DFT results

Sc2Se3 (scandium(III) selenide) [Fddd] | DFT (r2SCAN) | static dielectric constant ε0: 21
Ba2Ta6O15(SeO3)2 [C2/m] | DFT (r2SCAN) | static dielectric constant ε0: 27
SmCuW2O8 [P-1] | DFT (r2SCAN) | static dielectric constant ε0: 14
Ga2AlTe3 [C2/m] | r²SCAN and r²SCAN+rVV10 | static dielectric constant ε0: 10
Sm3SbO7 [Cmcm] | DFT (r2SCAN) | static dielectric constant ε0: 33
ZnSnF4 [P-1] | DFT (r2SCAN) | static dielectric constant ε0: 30
TlFeF3 [Cmmm] | r²SCAN+U and HSE06 | static dielectric constant ε0: 19
V9S8 [P1] | r²SCAN+U and HSE06 | static dielectric constant ε0: 20